Calculated properties

compound & symmetry & method & result & experiment \\
\hline
tetradymite (Bi2Te2S) & - & rev-vdW-DF2 & density 7.36 g/cm³; energy above competing phases -14 meV/atom & density = 7.3 g/cm³ (tetradymite) \\
barium oxide (BaO) & #194 & r2SCAN+rVV10 & density 5.19 g/cm³; energy above competing phases 69 meV/atom; cohesive energy 5.30 eV/atom & BaO (Fm-3m): density = 5.992 g/cm³, cohesive energy = 5.12 eV per atom (atomization enthalpy at 298 K, from measured heats, thermochemical cycle) \\
LiSbS2 & #15 & DFT (r2SCAN) & density 3.71 g/cm³; energy above competing phases 15 meV/atom; cohesive energy 3.28 eV/atom & - \\
strontium gallium tantalate (Sr2GaTaO6) & #87 & DFT (r2SCAN) & density 7.05 g/cm³; energy above competing phases -36 meV/atom; cohesive energy 6.17 eV/atom & - \\
monoclinic wolframite scandium niobate & - & DFT (r2SCAN) & density 4.80 g/cm³; energy above competing phases -54 meV/atom; cohesive energy 7.00 eV/atom & - \\
PdSe4S2I2 & #2 & optB86b-vdW & density 4.95 g/cm³; energy above competing phases 52 meV/atom & - \\
Th2AlSi2 & #71 & DFT (r2SCAN) & density 8.13 g/cm³; energy above competing phases -16 meV/atom; cohesive energy 5.62 eV/atom; states at Fermi level 0.50 per eV per atom & - \\
Hf3ZrN & #6 & DFT (r2SCAN) & density 11.36 g/cm³; energy above competing phases 15 meV/atom; cohesive energy 6.74 eV/atom; states at Fermi level 0.41 per eV per atom & - \\
Cr3Al & R-3m & DFT (r2SCAN) & density 5.72 g/cm³; energy above competing phases 0 meV/atom; cohesive energy 3.65 eV/atom & - \\
FeZn & #129 & DFT (r2SCAN) & density 7.87 g/cm³; energy above competing phases 49 meV/atom; cohesive energy 3.04 eV/atom; states at Fermi level 0.46 per eV per atom & - \\
pyrite-type magnesium fluoride & - & DFT (r2SCAN) & density 3.44 g/cm³; energy above competing phases 57 meV/atom; cohesive energy 4.93 eV/atom & MgF2 (P42/mnm): density = 3.2 g/cm³, cohesive energy = 336.82 kcal/mol (single crystal, atomization enthalpy at 298.15 K) \\
Ti4PbC3 & #166 & DFT (r2SCAN) & density 7.04 g/cm³; cohesive energy 6.38 eV/atom; states at Fermi level 0.416 per eV per atom & - \\
Hf3Co8Ga & #160 & DFT (r2SCAN) & density 11.25 g/cm³; energy above competing phases 58 meV/atom; cohesive energy 5.23 eV/atom; states at Fermi level 0.87 per eV per atom & - \\
K3TeCl & P21/m & r2SCAN+rVV10 & density 2.40 g/cm³; energy above competing phases 56 meV/atom; cohesive energy 2.90 eV/atom & - \\
Ti3SnO8 & P2 & r2SCAN+U+rVV10 & density 5.09 g/cm³; energy above competing phases 15 meV/atom & - \\
Nd2LuOs2 & Immm & DFT (r2SCAN) & density 11.55 g/cm³; energy above competing phases 118 meV/atom; states at Fermi level 0.57 per eV per atom & - \\
Ta3CoAl2C & #227 & DFT (r2SCAN) & density 11.56 g/cm³; energy above competing phases -44 meV/atom; cohesive energy 6.81 eV/atom; states at Fermi level 0.38 per eV per atom & - \\
RhCu8 & #139 & DFT (PBEsol) & density 9.72 g/cm³; energy above competing phases 16 meV/atom; states at Fermi level 0.42 per eV per atom & - \\
cubic perovskite lead titanate & - & DFT (r2SCAN) & density 8.26 g/cm³; energy above competing phases 30 meV/atom; cohesive energy 5.72 eV/atom & PbTiO3 (macedonite, tetragonal, P4mm): density = 7.82 g/cm³ (natural mineral) \\
ZnIn2SnP4 & #121 & r2SCAN+rVV10 & density 4.67 g/cm³; energy above competing phases 8 meV/atom; cohesive energy 3.38 eV/atom & - \\
YWC2 & #62 & DFT (r2SCAN) & density 9.46 g/cm³; energy above competing phases 6 meV/atom; cohesive energy 7.21 eV/atom; states at Fermi level 0.28 per eV per atom & - \\
Y3AlO6 & #36 & DFT (r2SCAN) & density 4.96 g/cm³; energy above competing phases 15 meV/atom; cohesive energy 7.04 eV/atom & - \\
CuP2 & P21/c & DFT (r2SCAN) & density 4.35 g/cm³; energy above competing phases -23 meV/atom; cohesive energy 3.72 eV/atom & density = 4.2 g/cm³ (CuP2 type, 298 K) \\
YMoO3 & #62 & r2SCAN+U+rVV10 & density 6.31 g/cm³; energy above competing phases -34 meV/atom & - \\